CuLaSe3Sn (Cmcm, no. 63)
functional: HSE
calculated E_g (direct): 1.95 eV
calculated SOC-corrected band gap: 1.76 eV
calculated spin-orbit-corrected direct band-gap energy: 1.90 eV

C10H12N6O2 (P21/c, no. 14)
functional: HSE
calculated E_g (direct): 4.76 eV
calculated SOC-corrected band gap: 4.36 eV

KRbS (Pnma, no. 62)
functional: GW (G0W0@r2SCAN)
calculated E_g (direct): 4.43 eV
quasiparticle weight at the valence band maximum: 0.77
quasiparticle weight at the conduction band minimum: 0.84
calculated SOC-corrected band gap: 4.42 eV
calculated spin-orbit-corrected direct band-gap energy: 4.42 eV

AcCd2NaO4 (I4/mmm, no. 139)
functional: r²SCAN
calculated E_g (direct): 0.26 eV
calculated SOC-corrected band gap: 0.00 eV

IrRhSn2Ta2 (Pm, no. 6)
functional: HSE
calculated E_g (direct): 1.58 eV
calculated SOC-corrected band gap: 1.52 eV
calculated spin-orbit-corrected direct band-gap energy: 1.52 eV

Rb2GeBr2Cl4 (I4/mmm)
functional: HSE
calculated E_g (direct): 2.49 eV
calculated SOC-corrected band gap: 2.38 eV
calculated spin-orbit-corrected direct band-gap energy: 2.38 eV

Br6CsCuI (P1, no. 1)
functional: r2SCAN+rVV10
calculated E_g (direct): 0.87 eV
calculated SOC-corrected band gap: 0.77 eV

K3Mg2NpS6 (C2/m, no. 12)
functional: HSE
calculated E_g (direct): 2.06 eV

C6H6AgN3O5 (P-1, no. 2)
functional: HSE
calculated E_g (direct): 3.24 eV
calculated SOC-corrected band gap: 3.11 eV

AlGaSeTe3Zn (P1, no. 1)
functional: r2SCAN+rVV10
calculated E_g (direct): 2.03 eV
calculated SOC-corrected band gap: 1.47 eV

Pu2TeCl2 (R-3m)
functional: HSE
calculated E_g (direct): 0.71 eV

C9H16N3O2P (P21, no. 4)
functional: HSE
calculated E_g (direct): 5.30 eV
calculated SOC-corrected band gap: 5.19 eV